DFT results

* BaSrSb (I4/mmm), (0 0 1)-oriented surface: RPBE ΔE_ads of undissociated NH₃ at the RPBE level -0.43 eV
* NdMgSnSb (P4/nmm), (102) surface: RPBE ΔE_ads of undissociated NH₃ at the RPBE level -0.80 eV